The reaction Si-CH3 + HF → Si-F + CH4 of one molecule with one Si-CH3 bond in hydrogenated amorphous silicon carbonitride (a-SiCN:H, 39 at.% H, Si36N22C28H54 cell) (one site picked for a low-lying TS, d(Si–C) = 1.87 Å, attacked Si bound to 2 N + 2 C, leaving C to 3 H + 1 Si, ∠Si–C–X = 110°, 111°, 113°) was studied in r²SCAN on r²SCAN+rVV10 geometries (remark: not checked against measurements; the glass is a bond-switching model), where its E(pre-reaction complex) − E(empty glass) − E(free molecule) equals -0.61 eV.
Within rev-vdW-DF2 on r²SCAN+rVV10 geometries, the reaction Si-OH + HF → Si-F + H2O of one molecule with one Si-OH bond in amorphous SiO2 network averaging 1/6 OH group per Si atom (model stoichiometry Si36O75H6) (one 1.62 Å bond chosen for a low-energy saddle point, first coordination shell 4 O around the attacked Si and 1 H + 1 Si around the leaving O, whose bond angle is 118°) (remark: not checked against measurements; the glass is a bond-switching model) is found to have an E(pre-reaction complex) − E(empty glass) − E(free molecule) of -0.51 eV.
Within rev-vdW-DF2 on r²SCAN+rVV10 geometries, the reaction Si-N + H2 → Si-H + H-N of one molecule with one Si-N bond in silicon-rich a-SiN:H ([H] = 13 at.%, cell composition Si52N56H16) (at one 1.79 Å bond picked as typical, with the attacked Si bonded to 1 H, 2 N and 1 Si, and the leaving N to 3 Si at angles of 108° and 115° to the bond) (remark: not checked against measurements; the glass is a bond-switching model) is found to have an E(pre-reaction complex) − E(empty glass) − E(free molecule) of 0.62 eV.
The reaction Si-O + HF → Si-F + H-O of one molecule with one Si-O bond in amorphous phase of Al2SiO5 (at one 1.58 Å bond of the attacked SiO4 unit, selected for low transition-state energy, the leaving O bridging 1 Si and 1 Al at an angle of 142°) was studied in r²SCAN on r²SCAN+rVV10 geometries (remark: not checked against measurements; a learned potential made the glass; the search is unsure in glasses with a metal), where its E(pre-reaction complex) − E(empty glass) − E(free molecule) equals -0.58 eV.
The reaction Si-F + HBr → Si-Br + HF of one molecule with one Si-F bond in fluorinated silicate glass (SiOF) containing 7 at.% F (Si36F8O68 cell) (one bond (1.58 Å) selected as representative, nearest neighbors of the attacked Si: F 1.58 Å, O 1.60 Å, O 1.62 Å, O 1.62 Å, leaving F bonded to 1 Si) was studied in PBE0-D3(BJ) on r²SCAN+rVV10 geometries (remark: not checked against measurements; the glass is a bond-switching model), where its E(pre-reaction complex) − E(empty glass) − E(free molecule) equals -0.41 eV.
Within PBE0-D3(BJ) on r²SCAN+rVV10 geometries, the reaction Si-O + NH3 → Si-NH2 + H-O of one molecule with one Si-O bond in amorphous SiOₓ with x = 1.75 (modelled as Si40O70) (at one 1.63 Å bond picked for a low transition state, with the attacked Si bonded to 4 O, and the leaving O to 2 Si at an angle of 140° to the bond) (remark: not checked against measurements; the glass is a bond-switching model) is found to have an E(pre-reaction complex) − E(empty glass) − E(free molecule) of -0.60 eV.
Within rev-vdW-DF2 on r²SCAN+rVV10 geometries, the reaction Si-CH3 + H2 → Si-H + CH4 of one molecule with one Si-CH3 bond in amorphous organosilicate dielectric (SiCOH) averaging 0.67 methyl groups per silicon atom (simulated as Si27C18O45H54) (one bond chosen for product stability, 1.84 Å long, coordination 3 O + 1 C at the attacked Si and 3 H + 1 Si at the leaving C, angles to the bond at that C 107°, 112°, 113°) (remark: not checked against measurements; the glass is a bond-switching model) is found to have an E(pre-reaction complex) − E(empty glass) − E(free molecule) of 0.02 eV.
The reaction Si-H + HF → Si-F + H2 of one molecule with one Si-H bond in a-SiC:H with 42 at.% H (modeled as Si40C44H60) (at one 1.49 Å bond selected for a low transition-state energy, attacked Si coordinated by H (1.49 Å) and three C (1.85, 1.93 and 1.97 Å), leaving H by 1 Si) was studied in r²SCAN on r²SCAN+rVV10 geometries (remark: not checked against measurements; the glass is a bond-switching model), where its E(pre-reaction complex) − E(empty glass) − E(free molecule) equals -0.21 eV.
Within r²SCAN+rVV10, the reaction Si-O + HF → Si-F + H-O of one molecule with one Si-O bond in amorphous phase of Si4O5N2 (site selected for a low-energy activated complex, Si–O distance 1.64 Å, first shell of 3 O and 1 N for the attacked Si and 2 Si for the leaving O, Si–O–Si = 94°) (remark: not checked against measurements; a learned potential made the glass) is found to have an E(pre-reaction complex) − E(empty glass) − E(free molecule) of -0.54 eV.
The reaction Zn-O + H2O → Zn-OH + H-O of one molecule with one Zn-O bond in amorphous Zn2SiO4 (at one 1.93 Å bond picked for a low transition state, with the attacked Zn bonded to 4 O, and the leaving O to 1 Si and 2 Zn at angles of 107° and 117° to the bond) was studied in PBE0-D3(BJ) on r²SCAN+rVV10 geometries (remark: not checked against measurements; a learned potential made the glass; other bonds change too; the search is unsure in glasses with a metal), where its E(pre-reaction complex) − E(empty glass) − E(free molecule) equals -0.99 eV.
Within r²SCAN on r²SCAN+rVV10 geometries, the reaction P=O + NH3 → P(NH2)-OH of one molecule with one P=O bond in P-doped amorphous SiO2 (PSG) with eight Si atoms for every P atom (simulation cell Si32P4O74) (at a 1.46 Å bond chosen as representative, where the P under attack has four O neighbors at 1.46, 1.55, 1.57 and 1.58 Å and the O of the double bond is bonded to 1 P) (remark: not checked against measurements; the glass is a bond-switching model; other bonds change too) is found to have an E(pre-reaction complex) − E(empty glass) − E(free molecule) of 0.12 eV.
The reaction Si-O + NH3 → Si-NH2 + H-O of one molecule with one Si-O bond in Si42C10O64 model of amorphous silicon oxycarbide containing 9 at.% carbon and no hydrogen (one bond selected for low E_TS, r = 1.67 Å, CN(attacked Si) = 4 O, CN(leaving O) = 2 Si, θ(Si–O–Si) = 158°) was studied in r²SCAN+rVV10 (remark: not checked against measurements; the glass is a bond-switching model; other bonds change too), where its E(pre-reaction complex) − E(empty glass) − E(free molecule) equals -1.15 eV.